We ran DFT (PBEsol) on Sc3B5N8 (Cm) and found that its average volume per atom is 9.3 Å³/atom.
When Co2IrPt3 (P-3m1) is calculated with LDA (VWN), the electronic density of states near the Fermi level (within about 0.4 eV) is 1.260 states/eV per atom, the spin polarization near the Fermi level is -31.31 % and the maximum local spin moment is 1.826 Bohr magnetons.
When ordered Sn0.5Ge0.5Sb2Te4 (Cm) is calculated with DFT-LDA (remark: doubtful: it includes the strain energy of another functional's geometry), the enthalpy of formation is -0.08 eV atom⁻¹.
We ran AM05 on the (100) surface of FeCoPd (I4mm) (7.0 Å film) and found that its theoretical bandgap is 0.00 eV.